{"formula": "V_N–Cl complex near the SiO2/polar GaN interface", "case": "1.3 Å into the GaN from interface 1, the Ga face, (0001), of GaN against SiO2", "xc": "HISS", "remark": "one site in one model; the defect moves or rebonds away from this site; includes a wider rearrangement of the stack; its rebonding leaves an atom further out short of a bond; not checked against measurements", "binding energy of Cl relative to a free Cl atom (positive if bound), charge state +2 before and after binding [eV]": 2.61}
{"formula": "Si dangling bond (Si_3≡Si•) with added Cl near the Al2O3/Si(001) interface", "case": "0.6 Å into the Si from interface 2, the lower (001) face of Si against Al2O3", "xc": "HSE06", "remark": "one site in one model; the site was built around H, so may be tight; a lower structure may be missing; not checked against measurements", "binding energy of Cl relative to a free Cl atom (positive if bound), charge state 0 before and after binding [eV]": 4.04, "E_b vs. free Cl atom (E_F = E_V of Si, positive if bound) [eV]": 4.02, "energy required to remove Cl as a free atom with E_F at the center of the Si bandgap [eV]": 4.04, "binding energy E_b with respect to a free Cl atom (E_F at the Si CBM, E_b > 0 if bound) [eV]": 3.67}
{"formula": "Si_2Ge≡Ge• dangling bond with added Cl, near the SiO2/relaxed Si0.25Ge0.75(001) interface", "case": "0.9 Å into the Si0.25Ge0.75 from interface 1", "xc": "HISS", "remark": "one site in one model; the site was built around H, so may be tight; a lower structure may be missing; not checked against measurements", "binding energy of Cl relative to a free Cl atom (positive if bound), charge state 0 before and after binding [eV]": 3.47, "energy gain upon attaching an isolated chlorine atom with the electron chemical potential at the VBM of Si0.25Ge0.75 [eV]": 3.47, "E_bind(Cl) (isolated-atom reference, exothermic positive, E_F at midgap of Si0.25Ge0.75) [eV]": 3.41, "binding energy with respect to free atomic chlorine for a Fermi level at the Si0.25Ge0.75 conduction-band edge (positive means favourable) [eV]": 2.85}
{"formula": "indium dangling bond with two As neighbours and one O neighbour plus an added Cl atom, near an Al2O3/InAs(001) (In-terminated) interface", "case": "0.5 Å into the InAs from interface 2, the lower cation-terminated (001) face of InAs against Al2O3", "xc": "r2SCAN", "remark": "one site in one model; a nearby site is lower; a lower state of another sort isn't counted; the site was built around H, so may be tight; a lower structure may be missing; includes a wider rearrangement of the stack; not checked against measurements", "energy gain upon attaching an isolated chlorine atom with the electron chemical potential at the VBM of InAs [eV]": 1.96, "E_bind(Cl) (isolated-atom reference, exothermic positive, E_F at midgap of InAs) [eV]": 1.96, "binding energy with respect to free atomic chlorine for a Fermi level at the InAs conduction-band edge (positive means favourable) [eV]": 1.96}
{"formula": "C dangling bond with three Si neighbors and an added Cl atom near the 4H-SiC(0001)/Al2O3 interface", "case": "1.1 Å into the 4H-SiC from interface 2, the C face, (000-1), of 4H-SiC against Al2O3", "xc": "r2SCAN", "remark": "one site in one model; the site was built around H, so may be tight; a lower structure may be missing; the passivant also bonds to other atoms; not checked against measurements", "binding energy of Cl relative to a free Cl atom (positive if bound), charge state 0 before and after binding [eV]": 0.30}
{"formula": "Ge dangling bond (Ge_3≡Ge•) with added Cl near the GeO2/Ge(001) interface", "case": "1.5 Å into the Ge from interface 2", "xc": "r2SCAN", "remark": "one site in one model; the site was built around H, so may be tight; a lower structure may be missing; not checked against measurements", "binding energy of Cl relative to a free Cl atom (positive if bound), charge state 0 before and after binding [eV]": 2.80, "E_b vs. free Cl atom (E_F = E_V of Ge, positive if bound) [eV]": 2.63, "energy required to remove Cl as a free atom with E_F at the center of the Ge bandgap [eV]": 2.50, "binding energy E_b with respect to a free Cl atom (E_F at the Ge CBM, E_b > 0 if bound) [eV]": 2.37}
{"formula": "Si dangling bond (backed by three O) with added Cl near the interface of SiO2 on Si0.5Ge0.5(001) strained to Si", "case": "3.2 Å into the amorphous SiO2 from interface 2", "xc": "HSE06", "remark": "one site in one model; the site was built around H, so may be tight; a lower structure may be missing; not checked against measurements", "binding energy of Cl relative to a free Cl atom (positive if bound), charge state 0 before and after binding [eV]": 4.93, "energy gain upon attaching an isolated chlorine atom with the electron chemical potential at the VBM of Si0.5Ge0.5 [eV]": 4.93, "E_bind(Cl) (isolated-atom reference, exothermic positive, E_F at midgap of Si0.5Ge0.5) [eV]": 4.93, "binding energy with respect to free atomic chlorine for a Fermi level at the Si0.5Ge0.5 conduction-band edge (positive means favourable) [eV]": 4.93}